When TlCdAsTe3 (R3m) is calculated with DFT-HSE06, the theoretical least direct gap is 0.94 eV.

We ran Boltzmann equation in PET-MAD, on a structure that the potential relaxed and DFT didn't on CsBe<sub>2</sub>BO<sub>3</sub>F<sub>2</sub> (R32, no. 155) (temperature: 300) and found that its share of the lattice thermal conductivity that is tunnelling between modes at 300 K by the Boltzmann equation in a learned potential is 8 %, its share of the heat-carrying phonons' scattering that is by four-phonon collisions at 300 K by the Boltzmann equation in a learned potential is 20 % and its free path beyond which half of the heat is carried at 300 K by the Boltzmann equation in a learned potential is 5.0 nm.

When NbCsS<sub>2</sub> (R3m, no. 160) is calculated with DFT-r2SCAN, the volume is 22.6 Å³ per atom.

When NdAgPo2 (P212121) is calculated with DFT-r2SCAN, the formation energy is -0.86 eV per atom.

We ran DFT-r2SCAN on ordered K<sub>0.5</sub>Na<sub>0.5</sub>AuH<sub>3</sub> (Cmme, no. 67) and found that its density is 5.88 g/cm³, its energy above competing phases is 37 meV/atom and its cohesive energy is 2.46 eV/atom.

We ran DD-r2SCANH with spin-orbit coupling on Pb3Se2Br2 (R-3m) and found that its excess of the least direct gap over the band gap by DD-r2SCANH is 0.00 eV.

When GeO<sub>2</sub> (I4<sub>1</sub>/amd, no. 141) is calculated with DFT-HSE06, the theoretical least direct gap is 5.16 eV. Experimentally, GeO2 (rutile, P42/mnm) has a band gap of 4.68 eV.

When BeLi<sub>6</sub>Si<sub>2</sub> (P-6m2, no. 187) is calculated with DFT-r2SCAN, the volume is 13.4 Å³ per atom.

When Ruddlesden-Popper SrLa2Al2O7 (I4/mmm) is calculated with DFT-r2SCAN (remark: without LO-TO splitting), the highest zone-center phonon frequency is 759 cm⁻¹.

When SnBiTe<sub>2</sub> (R-3m, no. 166) is calculated with r2SCAN+rVV10, the formation energy is -0.14 eV per atom.

When AlInSe<sub>3</sub> (Cmc2<sub>1</sub>, no. 36) is calculated with DFT-r2SCAN, the electronic permittivity by r2SCAN is 6.73.

When LiPH<sub>2</sub>S<sub>2</sub> (C2/m, no. 12) is calculated with r2SCAN+D4, the volume is 16.5 Å³ per atom.

When MgSO<sub>4</sub> (I4<sub>1</sub>/amd, no. 141) is calculated with DFT-r2SCAN, the formation energy is -2.05 eV per atom. Measurements on MgSO4 (phase not stated) find a formation enthalpy of -1278 kJ/mol, or -2.208 eV/atom (298 K).

We ran Boltzmann equation in PET-MAD (on a structure that the potential relaxed and DFT didn't) on MgAs2O6 (P-31m) (temperature: 300) and found that its mean lattice thermal conductivity at 300 K by the Boltzmann equation in a learned potential is 18.50 W/(m K), its lattice thermal conductivity in its best direction at 300 K by the Boltzmann equation in a learned potential is 23.20 W/(m K), its lattice thermal conductivity in its worst direction at 300 K by the Boltzmann equation in a learned potential is 9.10 W/(m K), its ratio of the best direction's lattice thermal conductivity to the worst's at 300 K by the Boltzmann equation in a learned potential is 2.54, its mean lattice thermal conductivity with one isotope of each element at 300 K by the Boltzmann equation in a learned potential is 18.70 W/(m K) and its mean width of the phonons, as a share of their frequency, at 300 K by the Boltzmann equation in a learned potential is 0.9 %.

We ran r2SCAN+rVV10 on Sn<sub>2</sub>TlF<sub>7</sub> (P312, no. 149) and found that its highest vibration at Γ, without the longitudinal shift is 562 cm⁻¹, its strongest Raman line between 120 and 400 cm⁻¹ is 196 cm⁻¹, its scattering efficiency of the strongest Raman line between 120 and 400 cm⁻¹ is 310.9 10⁻⁹ per cm and steradian, its scattering efficiency of all the Raman lines between 120 and 400 cm⁻¹, longitudinal ones aside is 566.5 10⁻⁹ per cm and steradian and its share of the strongest Raman line between 120 and 400 cm⁻¹ in the spectrum's area is 26 %.

We ran Boltzmann equation in PET-MAD, on a structure that the potential relaxed and DFT didn't on CuGaGe2P4 (I-4) (temperature: 300) and found that its mean lattice thermal conductivity at 300 K by the Boltzmann equation in a learned potential is 33.66 W/(m K), its lattice thermal conductivity in its best direction at 300 K by the Boltzmann equation in a learned potential is 33.73 W/(m K), its lattice thermal conductivity in its worst direction at 300 K by the Boltzmann equation in a learned potential is 33.51 W/(m K), its ratio of the best direction's lattice thermal conductivity to the worst's at 300 K by the Boltzmann equation in a learned potential is 1.01, its mean lattice thermal conductivity with one isotope of each element at 300 K by the Boltzmann equation in a learned potential is 35.51 W/(m K) and its mean width of the phonons, as a share of their frequency, at 300 K by the Boltzmann equation in a learned potential is 0.9 %.